{"compound": "Ba4AsBr5", "space_group": "Immm", "method": "DFT (PBEsol)", "compression modulus [GPa]": 23}
{"compound": "Cu2C", "space_group": "Fm-3m", "method": "DFT (LDA)", "compression modulus [GPa]": 220}
{"compound": "RhPSe", "space_group": "P213", "method": "DFT (PBEsol)", "compression modulus [GPa]": 169}
{"compound": "Te4As3PSe2", "space_group": "Cm", "method": "rVV10", "compression modulus [GPa]": 31}
{"compound": "Hf2RuZn", "space_group": "Fm-3m", "method": "DFT (PBEsol)", "compression modulus [GPa]": 164}
{"compound": "LiSnAs", "space_group": "R-3m", "method": "SevenNet-0 (machine-learned potential)", "compression modulus [GPa]": 33}
{"compound": "Cu4Si", "space_group": "Im-3m", "method": "PET-MAD-S 1.6 (machine-learned potential)", "compression modulus [GPa]": 106}
{"compound": "Sc6Sn2N", "space_group": "Fm-3m", "method": "HSE12", "compression modulus [GPa]": 89}
{"compound": "MnSn4", "space_group": "Fmmm", "method": "DFT (r2SCAN)", "compression modulus [GPa]": 53}
{"compound": "Sr2Cu3Ge", "space_group": "R-3m", "method": "DFT (PBEsol)", "compression modulus [GPa]": 62}
{"compound": "Ni3InSnSe2", "space_group": "R-3m", "method": "PET-OMat-S (machine-learned potential)", "compression modulus [GPa]": 78}
{"compound": "Li2LuAlO4", "space_group": "I-42m", "method": "DFT (PBEsol)", "compression modulus [GPa]": 104}
{"compound": "SnGe3Pb6", "space_group": "I-4m2", "method": "MACE-MPA-0 (machine-learned potential)", "compression modulus [GPa]": 31}
{"compound": "HgZn3S2Te2", "space_group": "R3m", "method": "PET-OMat-S (machine-learned potential)", "compression modulus [GPa]": 46}
{"compound": "Sc5YN6", "space_group": "Pmmm", "method": "DFT (r2SCAN)", "compression modulus [GPa]": 203}
{"compound": "Zr2InGa", "space_group": "P4/mmm", "method": "HISS", "compression modulus [GPa]": 111}